When one N2 molecule in amorphous GeSe2 (at one cell's bottleneck, in a ring of 10 Ge and 10 Se atoms, centred 2.47 Å from the nearest atom of the undisturbed glass, closest contact N to Se 2.96 Å) is calculated with transition-state theory on r2SCAN+rVV10 (remark: not checked against measurements; a learned potential made the glass; the top is approximate, as no saddle converged; uncertain by an order of magnitude or more; a real film may be far more permeable), the log₁₀[P/(mol m⁻¹ s⁻¹ Pa⁻¹)] (that cell, dilute gas, 25 °C) is -22.9, the log₁₀[P/(mol m⁻¹ s⁻¹ Pa⁻¹)] (that cell, dilute gas, 200 °C) is -19.8 and the log₁₀[P/(mol m⁻¹ s⁻¹ Pa⁻¹)] (that cell, dilute gas, 400 °C) is -18.1.
We ran DFT-r2SCAN on SiGe:V (F-43m, [V] = 1.5×10²¹ cm⁻³, 6.25% of the Si sublattice) (periodically doped ordered alloy, neutral impurities, r2SCAN cell parameters from before doping, excluding SOC) (remark: not checked against measurements) and found that its energy of the L valley above the CBM (undoped) is 0.421 eV.
When gallium on the phosphorus site ($\mathrm{Ga_{P}}$) in zinc-blende GaP (F$\bar{4}$3m) (charge +1, spin 3/2, about Td symmetry, nucleus: P with 4 Ga at 2.35 to 2.36 Å, 7.72 Å from the atom with the most spin, mean of 12 alike) is calculated with PBEsol on HSE06 geometries (remark: the ground state is unsure), the atomic spin population (Voronoi partitioning) is 0.018 electrons.
We ran PBE0-D3(BJ) on r2SCAN+rVV10 geometries on the reaction Si-O + CH3OH → Si-OCH3 + H-O of one molecule with one Si-O bond in Zn$_2$SiO$_4$ (amorphous) (at one typical 1.62 Å bond of the attacked SiO4 unit, leaving O shared by 1 Si and 2 Zn, its other bonds at 120° and 141° to this one) (remark: the same calculation in r2SCAN+rVV10 missed its lab check on reaction energies; a learned potential made the glass; other bonds change too; the search is unsure in glasses with a metal) and found that its ΔE$_{rxn}$ (vs. free molecule + empty glass, negative = favourable) is 1.65 eV.
When the reaction O-Sc(C5H5)2* + H2O → O-Sc(C5H5)(OH)* + CpH (co-reactant's ligand exchange; following O-H* + ScCp3 → O-Sc(C5H5)2* + CpH; the grafted Sc is bonded to one O and one OH of the surface) on α-cristobalite SiO2(101) with 4.9 single silanols per nm² (1.63 nm² cell) is calculated with r2SCAN+rVV10, the slab HOMO energy vs. vacuum after reaction (any gas-phase product removed) is -6.36 eV, the energy of the slab's lowest unoccupied state relative to the vacuum level after reaction and removal of any gas-phase product is -2.39 eV and the Δμ$_z$ per cell (z outward, surface after the step minus surface before, any gaseous product removed) is -0.13 e Å.
When the aqueous AlCl2(H2O)-NH2 + HBr reaction (Al–N cleavage, AlN cluster model) (3 further explicit waters, etchant at 1 mol/L, its parts already together, a path on which the metal first binds the new group) is calculated with ωB97M-V/SMD//B3LYP-D4 (remark: this method missed its lab check; the metal has fewer neighbors than in many solids, so may react far more easily than its film; the metal may hold too few waters; ωB97M-V's barriers on metals are below measured ones), the activation free energy at 25 °C (largest rise from the reactants or any earlier minimum) is 93.0 kJ/mol and the log10 of the Eyring rate constant per bond (s⁻¹) at 25 °C and 1 M preassociated etchant is -3.5.
We ran rev-vdW-DF2 on SiH3SiH2 adsorbed on Ni-terminated δ-Ni2Si(100) (axes b < a < c) precovered with 2.9 CH2CHCH2 per nm² (1.05 nm² cell) (remark: the layer rearranges into a higher form than its reference, and a lower one may exist; an adsorbate has partly split) and found that its net QTAIM charge on the adsorbate is 0.24 e, its adsorption-induced work function change is 0.06 eV and its ω$_{max}$ of the adsorbate (harmonic) is 2117 cm^-1.
When the dissociation of adsorbed SiH$_3$N(CH$_3$)$_2$ into adsorbed N(CH$_3$)$_2$ and SiH$_3$ on Si-terminated TaSi$_2$(10$\bar{1}$2) with 15.7 preadsorbed F atoms per nm² (supercell area of 1.53 nm²) is calculated with optB88-vdW//rev-vdW-DF2 (remark: the same calculation in rev-vdW-DF2 missed its lab check on clean surfaces' barriers; the surface itself rearranges; the layer rearranges into a lower form than its reference; it may split as it lands; the layer has a lower arrangement that the search missed; the barrier may be too high, as the path starts above the reactants' lowest state; counts from the reactant's rearranged layer; the top may be too high, as its layer is in a higher form than the reactant's; the search may have missed a lower arrangement of the layer; may include a further rebuilding of the surface; only an estimate, as no saddle converged), the intrinsic activation energy of the surface step, from the adsorbed reactant is 2.05 eV.
We ran r2SCAN-D4/SMD//B3LYP-D4 on NH$_2$O⁻ attack on a Ge(OH)$_3$-SiH$_3$ cluster representing SiGe with Ge–Si bond rupture in aqueous medium (extra explicit waters: 3, etchant: 1 M, mechanism: associative) (remark: this method missed its lab check) and found that its ΔG of the reactant complex vs. separated reactants (25 °C) is -19.0 kJ/mol, its free energy of the Ge–O bond-forming transition state TS1 relative to the isolated reactants at 25 °C is -5.9 kJ/mol, its ΔG of the first intermediate (adduct) vs. separated reactants at 25 °C is -6.5 kJ/mol, its Gibbs energy at 25 °C of the second transition state, where the germanium–silicon bond breaks, referenced to infinitely separated reactants is 86.9 kJ/mol, its Gibbs energy of the 2nd intermediate with respect to the infinitely separated reactants at 25 °C (bond ruptured, new group attached to the centre) is 75.1 kJ/mol and its free energy of the H-transfer transition state TS3 relative to the isolated reactants at 25 °C is 68.0 kJ/mol.
When S diffusion along the Rh(111)/N-terminated TiN(111) coincidence interface (16:13 supercell match, relative rotation 13.9°, with the strain (-0.4% and -0.4%) applied to TiN) is calculated with RPBE (remark: the same calculation in r2SCAN missed its lab check; an idealized interface), the migration energy of the S–vacancy pair on Rh sites along [$\bar{1}$01] is 1.36 eV and the migration energy of the S–vacancy pair on Rh sites along [1$\bar{2}$1] is 1.36 eV.
We ran rev-vdW-DF2 on substitutional Ni at the Ti site 4.6 Å below the Si/Ti-terminated C54-TiSi$_2$(131) surface (lattice parameters a < b < c) (remark: this method missed its lab check on pure metals) and found that its substitution energy relative to bulk Ti and ferromagnetic bulk Ni is 1.76 eV.
We ran HISS on a nitrogen dangling bond with three Ga neighbours plus an added F atom, near the interface of an Al$_2$O$_3$ on Al$_{0.25}$Ga$_{0.75}$N(0001) stack (1.2 Å inside Al$_{0.25}$Ga$_{0.75}$N from interface 2, Al$_2$O$_3$/Al$_{0.25}$Ga$_{0.75}$N on the (000$\bar{1}$) N face) (remark: one site in one model; the site was built around H, so may be tight; a lower structure may be missing; the passivant doesn't stay bonded at the defect; the defect moves or rebonds away from this site; its depth differs with its charge; not checked against measurements) and found that its passivation reaction energy relative to F$_2$ molecules, with the Fermi level at Al$_{0.25}$Ga$_{0.75}$N midgap (negative if exothermic) is -2.46 eV and its defect passivation reaction energy from HF evolving 1/2 H$_2$, exothermic negative, E$_F$ at midgap of Al$_{0.25}$Ga$_{0.75}$N is 0.58 eV.